Simulation summary

| Formula | Symmetry | System | Functional | Remark | Result |
|---|---|---|---|---|---|
| KErTe<sub>2</sub> | #166 | - | G0W0 with the Bethe-Salpeter equation (from r²SCAN) | estimated for the indirect exciton, with the direct one at 3.44 eV; 4f levels left out | calculated optical gap by G0W0 and the Bethe-Salpeter equation 2.37 eV |
| LuBi<sub>3</sub>O<sub>6</sub> | #148 | - | hybrid DFT (HSE06) | - | formation energy -1.69 eV per atom |
| Hf7Zr(CN2)16 | C2 | - | r²SCANh | - | net magnetic moment 0.00 μB per atom |
| B2S3 | Cmcm | - | DFT (r2SCAN) | - | calculated least direct gap 2.97 eV |
| Ti<sub>4</sub>V<sub>3</sub>Mn<sub>5</sub> (010) | #38 | - | DFT (r2SCAN) | - | surface energy 2.39 J/m² |
| Ca3MoO6 | R-3 | - | hybrid DFT (HSE06) | - | calculated least direct gap 4.11 eV; density 3.76 g/cm³; energy above competing phases -6 meV/atom |
| Rb<sub>3</sub>TaO<sub>4</sub> | #62 | - | DFT (r2SCAN) | - | net magnetic moment 0.00 μB per atom |
| ScGeTe<sub>3</sub> | #11 | - | hybrid DFT (HSE06) | - | calculated band gap 0.00 eV |
| rhombohedral Pr4EuN5 | R-3m | - | r²SCAN+rVV10 | 4f moments left out; the magnetic order is undecided | net magnetic moment 0.60 μB per atom |
| RbScO<sub>2</sub> | #166 | - | DFT (r2SCAN) | - | bulk modulus 106 GPa |
| LaGaTe2 | R-3m | (0001) surface | r²SCAN+rVV10 | - | semilocal ionisation energy 4.14 eV; semilocal electron affinity 3.48 eV |
| IrSbSe4 | C2/m | - | r²SCAN+rVV10 | - | net magnetic moment 0.00 μB per atom |
| Cd2ZnTe3 | Cc | neutral Zn vacancy, Zn-rich | DFT (r2SCAN) | - | formation energy 2.67 eV |
| ordered GeSe<sub>0.2</sub>S<sub>0.8</sub> (001) | #12 | - | r²SCAN+rVV10 | perhaps lowered by a distortion | surface energy 0.30 J/m² |
| Zn2SnS4 | I-42m | - | G0W0 from r²SCAN | - | calculated band gap by G0W0 3.18 eV |
| As2O5 | P212121 | (010) surface | DFT (r2SCAN) | - | ionization potential 9.38 eV |